First-principles data

* AlN (aluminum nitride) (P63mc, No. 186), undissociated basal screw dislocation, Burgers vector 1/3⟨11-20⟩, line along ⟨11-20⟩, core structure: glide set, reconstructed with a double period, dipole array with cores 15 Å apart: r²SCAN (remark: not checked against measurements) shortest Al-N bond (at the core) 1.83 Å, longest Al-N bond (at the core) 2.02 Å, N-N bond length (at the core) 1.62 Å, Al-Al bond length (at the core) 2.64 Å